Calculated properties

Within transition-state theory on rev-vdW-DF2//r²SCAN+rVV10, the reaction O-AlMeCl* + H2O → O-AlMe(OH)* + HCl (co-reactant's ligand exchange; following O-H* + AlMe2Cl → O-AlMeCl* + CH4; the grafted Al is bonded to one O and one OH of the surface) on (101) face of α-cristobalite (SiO2) bearing 4.9 single silanols (≡Si–OH) per square nanometre (lateral cell size 1.63 nm²) (remark: r2SCAN+rVV10 missed its lab check on barriers; a higher saddle may lie on the way) is found to have a log10 of the first-order rate constant in s⁻¹ for barrier crossing from the adsorbed state at 400 °C of 3.4.
An In atom (bonded to 5 O; 3.10 Å from the defect) at interstitial H (charge +1; as a hydroxyl; nearest metals In at 2.6 Å, In at 2.7 Å, In at 2.7 Å, In at 2.8 Å and In at 2.8 Å) in amorphous In-Zn oxide (In:Zn = 5:1) was studied in r²SCAN (remark: not checked against measurements; a learned potential made the glass; without the cell's charged background, about 0.2 eV higher per unit of positive charge; with the core hole its sign may differ), where its initial-state In 1s core-level binding energy shift relative to the In average in the defect-free film equals -0.01 eV and its defect-induced initial-state shift in the In 1s binding energy of the same atom equals 0.12 eV.
Within r²SCAN on HSE06 geometries, the (C_O + S_O) complex in beta-gallium oxide (charge +1, spin 1/2, on the O site with 3 Ga at a mean 1.91 Å and the O site with 3 Ga at a mean 1.91 Å, about C1 symmetry, nucleus: O with 3 Ga at 1.84 to 1.92 Å, 2.9 Å from the atom with the most spin) (remark: this charge is never the stable one) is found to have an oxygen-17 quadrupole coupling constant (QCC) of 6.43 MHz and an integrated spin magnetization in the atom's Voronoi volume of 0.031 electrons.
Within GGA-PBEsol, the band of the bend of OH bonded to Ga and In (mixed with the antisymmetric deformation of SiH3 bonded to O; umbrella of SiH3 bonded to O; the higher in wavenumber of 2 such; one mode per cell) at the reacting site after the step O-H* + SiH3(NiPr2) → O-SiH3* + HNiPr2 on amorphous InGaZnO4 with 6.9 OH/nm² (A_cell = 1.2 nm²) (remark: not checked against measurements; one small patch, and a learned potential made the glass; the product may have lower forms) is found to have an integrated IR absorption intensity per cell, polarised along the surface normal of 19 km/mol.